DFT results

| Crystal | System | Functional | Remark | Common logarithm of the reaction probability per surface collision from the gas phase at 300 °C, layer blocking not included |
|---|---|---|---|---|
| Mo(C6H6)2* → Mo(C6H6)* + C6H6* on NH-precovered Mo(110) (9.1 NH/nm²) | surface cell area 1.75 nm² | harmonic transition-state theory on rev-vdW-DF2 | this method missed its lab check on clean surfaces' barriers; the layer has a lower arrangement that the search missed; the barrier may be too high, as the path starts above the reactants' lowest state; the saddle has no imaginary mode on a rigid slab; any barrier to entering the layer is left out; DFT didn't follow the whole path; may be too fast, as any rise to the separated fragments isn't counted | -2.8 |
| the reaction HI* → H* + I* on Ru(0001) precovered with 1.3 dmpd per nm² | 1.59 nm² cell, dmpd: 2,4-dimethylpentadienyl | harmonic transition-state theory on rev-vdW-DF2 | this method missed its lab check on clean surfaces' barriers; any barrier to entering the layer is left out; the saddle is mainly another motion than the bond's breaking | 0.0 |